DFT results

cubic Ag3 Au1 Mg4 [Im-3m, no. 229] was studied in PBE, where its bulk modulus equals 69 GPa.
Within PET-OMAD-S (machine-learned potential), zinc-blende BSb is found to have a bulk modulus of 99 GPa.
Within PET-OMAD-S (machine-learned potential), tetragonal B2 C2 Sc1 [P4/mbm, no. 127] is found to have a bulk modulus of 189 GPa.
cubic Rh1 Zn1 [Pm-3m, no. 221] was studied in PBEsol, where its bulk modulus equals 200 GPa.
Within PBEsol, tetragonal ordered Si0.5Ge0.25Sn0.25 [P-4m2, no. 115] ((001) in-plane biaxial strain of -1%) is found to have a bulk modulus of 74 GPa.
trigonal Ag2 Au1 In1 [P-3m1, no. 164] was studied in r²SCAN, where its bulk modulus equals 90 GPa.
Within PET-OMAD-S (machine-learned potential), InAlN2 [R3m] is found to have a bulk modulus of 159 GPa.
rhombohedral ordered Ga0.75Al0.25As [R3m, no. 160] was studied in PBEsol, where its bulk modulus equals 70 GPa.